Formula	Space group	System	Theory	Remark	Static ε$_r$	measured
NaMg$_2$AlSe$_4$	No. 121	-	SG4	-	7.6	-
Ge$_2$SiN$_4$	No. 227	-1.5% biaxial strain in the (001) plane	DFT-PBEsol	-	15.3	-
Mg$_2$ZrGeO$_6$	No. 146	-	DFT-PBEsol	-	16.9	-
YCdAsO	P4/nmm	-	DFT-PBEsol	doubtful	31.0	-
rock-salt potassium bromide	No. 225	-1.5% uniaxial strain along [111]	DFT-PBEsol	-	5.2	unstrained KBr (B1, Fm-3m): static permittivity = 4.9 (10^2 to 10^10 Hz)
SrCaMgH$_6$	No. 156	-	N12	-	24.9	-
AgP$_3$O$_8$	No. 12	-	DFT-PBEsol	-	7.4	-
c-boron nitride	-	-	DFT-PBEsol	-	6.9	static permittivity = 6.8 (zincblende, 300 K)
α-lithium iodate	-	+2% uniaxial strain along [0001], other dimensions held	DFT-PBEsol	-	8.7	unstrained LiIO3 (P63): static permittivity = 6.6 (for longitudinal-wave transducer element)
Cd$_2$Sn$_3$O$_8$	No. 12	-	DFT-PBEsol	doubtful	10.6	-
oxovanadium(V) phosphate (VPO$_5$)	No. 135	+2% uniaxial strain along [001]	DFT (r2SCAN)	-	11.2	-
Rb$_2$ZnSnTe$_4$	No. 121	-	DFT-PBEsol	doubtful	11.9	-